## Zr2SiC (P63/mmc), +1% biaxial strain in the (0001) plane, other dimensions held
MACE-MPA-0 (machine-learned potential) results
energy relative to the unstrained cell: 3.433 meV/atom
mean in-plane stress, positive in tension: 3.308 GPa